With PBEsol ΔSCF on r2SCAN+rVV10 geometries, we obtain for a C atom (bonded to H, 2 C and Ru, and to Ti of the surface) of intact adsorbed RuCp2 on clean C54-TiSi2(001) (0.64 nm⁻² coverage) (remark: its lab check passed, but had no case like this; the thin slab distorts; the surface is metastable, as it has a lower form; partly dissociated, with a bond stretched by over 18%; a bond of the surface opens) a C 1s binding energy (referenced to the Fermi level, calibrated to one measured line) of 284.54 eV.
Calculations on a C atom (in C8H24N4Ta; bonded to 3 H and N; one of 8 alike) of the adsorbed product of the step Ta(NMe2)5 → Ta(NMe2)4* + NMe2* on clean Ge(100)-p(2×2) with buckled dimers (0.78 nm⁻² coverage) with r2SCAN ΔSCF on r2SCAN+rVV10 geometries (remark: its lab check passed, but had no case like this; the product may have lower forms) yield an EB(C 1s) (adsorbate-free surface E_vac = 0, calibrated to one experimental line) of 290.82 eV.
With HSE06 ΔSCF on r2SCAN+rVV10 geometries, we obtain for a C atom (in CH5GaN; bonded to 3 H and Ga) of the adsorbed product of the step N-GaMe2* + NH3 → N-GaMe(NH2)* + CH4 (earlier: GaMe3 binds at N-H and loses Me as CH4) on GaN(10-10), with one NH2 on each top Ga and one H on each top N (coverage 1.01 per nm²) (remark: its lab check passed, but had no case like this; the product may have lower forms) an EB(C 1s) (adsorbate-free surface E_vac = 0, calibrated to one experimental line) of 288.22 eV.
Calculations on a C atom (in C4H10GaO; bonded to 3 H and C; one of 2 alike) of the adsorbed product of the step O-GaEt2* + N2O → O-GaEt(OEt)* + N2 (earlier: GaEt3 binds at O-H and loses Et as C2H6) on (010) β-Ga2O3 hydroxylated to 5.8 bridging and 5.8 terminal OH/nm² (0.73 nm⁻² coverage) with HSE06 ΔSCF on r2SCAN+rVV10 geometries (remark: its lab check passed, but had no case like this; the product may have lower forms) yield an EB(C 1s) (adsorbate-free surface E_vac = 0, calibrated to one experimental line) of 290.12 eV.
With r2SCAN ΔSCF on r2SCAN+rVV10 geometries, we obtain for a C atom (bonded to H and 2 C; one of 6 alike) of intact adsorbed Mg(EtCp)2 on hydroxylated α-Al2O3(0001), with 15.3 bridging OH per nm² (coverage 0.73 per nm²) (remark: its lab check passed, but had no case like this; partly dissociated, with a bond stretched by over 18%) an EB(C 1s) (adsorbate-free surface E_vac = 0, calibrated to one experimental line) of 286.77 eV.
Calculations on a C atom (in C4H12NSi; bonded to 3 H and C; one of 3 alike) of the adsorbed product of the step SiH2(NHtBu)2 → SiH2(NHtBu)* + NHtBu* on TiN(100) (clean surface) (0.86 nm⁻² coverage) with r2SCAN ΔSCF on r2SCAN+rVV10 geometries (remark: its lab check passed, but had no case like this; the program warned about the relaxation's electronic state; the product may have lower forms; the hole is probably overscreened in this small cell) yield a C 1s binding energy (referenced to the Fermi level, calibrated to one measured line) of 286.34 eV.
Calculations on a C atom (in C4H12N2Zr; bonded to 3 H and N; one of 4 alike) of the adsorbed product of the step O-H* + O-Zr(NMe2)3* → (O)2Zr(NMe2)2* + HNMe2 (earlier: Zr(NMe2)4 binds at O-H and loses NMe2 as HNMe2) on hydroxylated m-ZrO2(-111) at a bridging OH coverage of 4.5 nm⁻² (0.75 nm⁻² coverage) with r2SCAN ΔSCF on r2SCAN+rVV10 geometries (remark: its lab check passed, but had no case like this; the product may have lower forms) yield an EB(C 1s) (adsorbate-free surface E_vac = 0, calibrated to one experimental line) of 290.09 eV.
With r2SCAN ΔSCF on r2SCAN+rVV10 geometries, we obtain for a C atom (in C12H29N3Ta; bonded to 3 H and C; one of 7 alike) of the adsorbed product of the step O-H* + Ta(NtBu)(NEt2)3 → O-Ta(NtBu)(NEt2)2* + HNEt2 on hydroxylated m-HfO2(001) at a bridging OH coverage of 7.6 nm⁻² (0.95 nm⁻² coverage) (remark: its lab check passed, but had no case like this; the product may have lower forms) an EB(C 1s) (adsorbate-free surface E_vac = 0, calibrated to one experimental line) of 289.55 eV.
With HSE06 ΔSCF on r2SCAN+rVV10 geometries, we obtain for a C atom (in C2H6N; bonded to 3 H and N; one of 2 alike) of the adsorbed product of the step Ti(NMe2)4 → Ti(NMe2)3* + NMe2* on bare Si(100), with buckled dimers (p(2×2)) (coverage 0.85 per nm²) (remark: its lab check passed, but had no case like this; the product may have lower forms) an EB(C 1s) (adsorbate-free surface E_vac = 0, calibrated to one experimental line) of 290.52 eV.
Calculations on a C atom (in C6H18N3Ta; bonded to 3 H and N; one of 6 alike) of the adsorbed product of the step O-Ta(NMe2)4* + H → O-Ta(NMe2)3* + HNMe2 (earlier: Ta(NMe2)5 binds at O-H and loses NMe2 as HNMe2) on α-cristobalite SiO2(101) with 4.9 single silanols per nm² (coverage 0.61 per nm²) with HSE06 ΔSCF on r2SCAN+rVV10 geometries (remark: its lab check passed, but had no case like this; the product may have lower forms) yield an EB(C 1s) (adsorbate-free surface E_vac = 0, calibrated to one experimental line) of 291.10 eV.
With r2SCAN ΔSCF on r2SCAN+rVV10 geometries, we obtain for a C atom (in C2H5Zn; bonded to 3 H and C) of reacted ZnEt2 (split into C2H5Zn (on O) and C2H5 (on Zn)) on hydroxylated wz-ZnO(0001) (5.6 μ-OH nm⁻²) (0.92 nm⁻² coverage) (remark: its lab check passed, but had no case like this; the slab has an unscreened polarization field; the slab's own field lowers the top's lines by roughly 0.2 eV against the substrate's; other products may be lower) an EB(C 1s) (adsorbate-free surface E_vac = 0, calibrated to one experimental line) of 288.08 eV.
Calculations on a C atom (in C2H5; bonded to 2 H and C, and to 3 Co of the surface; one of 2 alike) of the adsorbed product of the step ZnEt* → Zn* + Et* (earlier: ZnEt2 dissociates at its bond to Et) on uncovered (0001) face of cobalt (1.19 nm⁻² coverage) with r2SCAN ΔSCF on r2SCAN+rVV10 geometries (remark: its lab check passed, but had no case like this; the product may have lower forms) yield a C 1s binding energy (referenced to the Fermi level, calibrated to one measured line) of 284.02 eV.
Calculations on a C atom (in C2H5Zn; bonded to 3 H and C) of the adsorbed product of the step ZnEt2 → ZnEt* + Et* on bare Cu(110) (coverage 0.93 per nm²) with PBEsol ΔSCF on r2SCAN+rVV10 geometries (remark: its lab check passed, but had no case like this; the product may have lower forms) yield a C 1s binding energy (referenced to the Fermi level, calibrated to one measured line) of 284.25 eV.
Calculations on a C atom (in CO; bonded to O, and to Al of the surface) of the adsorbed product of the step CCTBA → CO* + C11H10Co2O5* (CCTBA dissociates at its Co-C bond) on uncovered (111) face of aluminum (0.91 nm⁻² coverage) with RPBE ΔSCF on r2SCAN+rVV10 geometries (remark: its lab check passed, but had no case like this; the product may have lower forms) yield a C 1s binding energy (referenced to the Fermi level, calibrated to one measured line) of 285.56 eV.
With PBEsol ΔSCF on r2SCAN+rVV10 geometries, we obtain for a surface C atom (bonded to 3 C, and to Mo of the adsorbate; 0.1 Å above the adsorbate-free surface's top heavy atom) beside the adsorbed product of the step C-H* + MoO2Cl2 → C-MoO2Cl* + HCl on diamond(111):H with one H bonded to every top-layer C (1.14 nm⁻² coverage) (remark: its lab check passed, but had no case like this; the product may have lower forms) an EB(C 1s) (adsorbate-free surface E_vac = 0, calibrated to one experimental line) of 288.19 eV and a C 1s BE shift from the substrate signal of -0.19 eV.
With PBEsol ΔSCF on r2SCAN+rVV10 geometries, we obtain for a C atom (in C4H10AlO; bonded to 3 H and Al) of the adsorbed product of the step Si-H* + AlMe2(OiPr) → Si-AlMe(OiPr)* + CH4 on (2×1)-reconstructed Si0.5Ge0.5(100) with each dimer atom capped by a single H (0.82 nm⁻² coverage) (remark: its lab check passed, but had no case like this; one random arrangement of the alloy; the product may have lower forms) an EB(C 1s) (adsorbate-free surface E_vac = 0, calibrated to one experimental line) of 288.37 eV.